Compound & Symmetry & System & Method & Result \\
\hline
InLaAu2Zn2 & C2/m & - & LDA & average DOS within approximately ±0.2 eV of the Fermi level 0.508 states/eV per atom \\
SrAuAs & P-6m2 & +1.2% biaxial strain in the (0001) plane & HSE06 & average DOS within approximately ±0.2 eV of the Fermi level 0.114 states/eV per atom; strain energy per atom 3.981 meV atom⁻¹; mean in-plane stress (negative in compression) 2.132 GPa \\
PtIrGeSi & Pm & +1.5% biaxial strain in the (010) plane & PBEsol & average DOS within approximately ±0.2 eV of the Fermi level 0.191 states/eV per atom; strain energy per atom 6.177 meV atom⁻¹; mean in-plane stress (negative in compression) 4.269 GPa \\
BaZnSi & P63/mmc & - & HSE06 & average DOS within approximately ±0.2 eV of the Fermi level 0.140 states/eV per atom \\
AlB$_4$NP$_4$ & R3m, no. 160 & pressurized to 5 GPa & EV93 & average DOS within approximately ±0.2 eV of the Fermi level 0.165 states/eV per atom \\
NbIr$_8$ & I4/mmm, no. 139 & - & PBEsol & average DOS within approximately ±0.2 eV of the Fermi level 0.882 states/eV per atom \\
Co$_2$Ni$_2$Cu$_3$ & Imm2, no. 44 & [001] axis strained by -1.5%, remaining dimensions unchanged & PBEsol & average DOS within approximately ±0.2 eV of the Fermi level 1.056 states/eV per atom; spin polarization near E$_F$ -67.11 %; maximum local spin moment 1.653 μ_B; strain energy per atom 2.736 meV atom⁻¹; uniaxial stress σ (positive in tension) -5.629 GPa \\
ScZrBi & I4/mmm, no. 139 & (110) plane strained biaxially by -1.5% & LDA & average DOS within approximately ±0.2 eV of the Fermi level 1.087 states/eV per atom \\